formula & symmetry & system & method & shortest P-Ir interatomic distance [Å] & shortest P-O interatomic distance [Å] & d(P–V_O) with the vacancy at the nearest ideal O site [Å] \\
\hline
IrO2 & P42/mnm & P trapped at a vacancy of O, P next to 3 Ir and 1 O & DFT (r2SCAN) & 2.07 & 2.52 & 0.07 \\